compound & case & theory & remark & binding energy (positive if bound) relative to 2 separate atoms of interstitial F 5.4 Å into the amorphous SiO2 (Fermi level at the VBM of 4H-SiC) [eV] & binding energy (positive if bound) relative to 2 separate atoms of interstitial F 5.4 Å into the amorphous SiO2 (Fermi level at mid-gap of 4H-SiC) [eV] & binding energy (positive if bound) relative to 2 separate atoms of interstitial F 5.4 Å into the amorphous SiO2 (Fermi level at the CBM of 4H-SiC) [eV] \\
\hline
an O vacancy with added 2 F near the interface of SiO2 on 4H-SiC(11-20) & 0.6 Å into the amorphous SiO2 from interface 1 & r2SCAN & one site in one model; not checked against measurements & 6.35 & 3.74 & 1.14 \\